Simulation summary

Formula; Case; Theory; Remark; Initial-state O 1s binding-energy shift (relative to its element's mean in the defect-free film) [eV]; Initial-state O 1s binding-energy shift (relative to the same atom without the defect) [eV]
amorphous InGaZnO₄ (a-InGaZnO₄); "O atom (bonded to 1 In and 2 Ga; 3.86 Å from the defect) at an O vacancy (charge +2; the missing O was bonded to 2 In and 1 Zn; nearest metals Zn at 2.1 Å, In at 2.2 Å, In at 2.4 Å, Ga at 3.1 Å and Ga at 3.4 Å)"; r²SCAN; "not checked against measurements; a learned potential made the glass; without the cell's charged background, about 0.2 eV higher per unit of positive charge; with the core hole its sign may differ"; -0.18; 0.11